We ran r²SCAN on MnFe6Al5 (Cmmm) and found that its density is 5.77 g/cm³, its energy above competing phases is 108 meV/atom, its cohesive energy is 4.24 eV/atom and its states at Fermi level is 0.62 per eV per atom.

We ran r²SCAN on Ba2ErO3Br (P4/nmm) (NM calculation) and found that its density is 6.44 g/cm³.

When Lu2OsIr3 (P6_3/mmc) is calculated with r²SCAN, the density is 17.91 g/cm³, the energy above competing phases is 5 meV/atom, the cohesive energy is 7.14 eV/atom and the states at Fermi level is 0.82 per eV per atom.

We ran r²SCAN on TaRh2 (Pnma) and found that its density is 14.17 g/cm³, its energy above competing phases is 12 meV/atom, its cohesive energy is 6.87 eV/atom and its states at Fermi level is 0.43 per eV per atom.

We ran r2SCAN+rVV10 on ZnInAsTe (R3m) and found that its density is 5.64 g/cm³, its energy above competing phases is 10 meV/atom and its cohesive energy is 2.91 eV/atom.

We ran r²SCAN on Pt6ZnSb (Fm-3m) and found that its density is 18.02 g/cm³, its cohesive energy is 5.05 eV/atom and its states at Fermi level is 0.60 per eV per atom.

We ran r2SCANh on La7Cu16NiO32 (P1) and found that its density is 6.48 g/cm³ and its energy above competing phases is 32 meV/atom.

We ran r2SCAN+rVV10 on Ti(CO3)2 (Pa-3) and found that its density is 2.66 g/cm³, its energy above competing phases is 38 meV/atom and its cohesive energy is 6.17 eV/atom.

We ran r²SCAN on NaGeN (P6_3mc) and found that its density is 4.31 g/cm³, its energy above competing phases is 53 meV/atom and its cohesive energy is 3.48 eV/atom.

We ran r²SCAN on Lu2AuHg (Fm-3m) and found that its density is 13.74 g/cm³, its energy above competing phases is 12 meV/atom and its states at Fermi level is 0.47 per eV per atom.

We ran r²SCAN on MgCu8 (I4/mmm) and found that its density is 8.16 g/cm³, its energy above competing phases is 32 meV/atom, its cohesive energy is 3.66 eV/atom and its states at Fermi level is 0.28 per eV per atom.

We ran r²SCAN on Ca3Rh2Sb3 (Cmcm) and found that its density is 6.02 g/cm³, its energy above competing phases is 33 meV/atom, its cohesive energy is 4.04 eV/atom and its states at Fermi level is 0.45 per eV per atom.

When Zr2GaSi (Amm2) is calculated with r²SCAN, the density is 6.31 g/cm³, the energy above competing phases is 8 meV/atom, the cohesive energy is 5.59 eV/atom and the states at Fermi level is 0.41 per eV per atom.

When Nb2S (P4/nmm) is calculated with r²SCAN, the density is 6.83 g/cm³, the energy above competing phases is 28 meV/atom, the cohesive energy is 6.04 eV/atom and the states at Fermi level is 0.70 per eV per atom.

When In5As3Se3 (Pmm2) is calculated with r2SCAN+rVV10, the density is 5.39 g/cm³, the energy above competing phases is 15 meV/atom and the cohesive energy is 3.26 eV/atom.

We ran r2SCAN+rVV10 on rutile-type ZrO2 (P42/mnm) and found that its density is 5.33 g/cm³ and its cohesive energy is 7.60 eV/atom. When ZrO2 (phase not stated) is measured, the density is 6.1 g/cm³ (ceramic, hot isostatically pressed) and the cohesive energy is 7.573 eV per atom (heats of formation).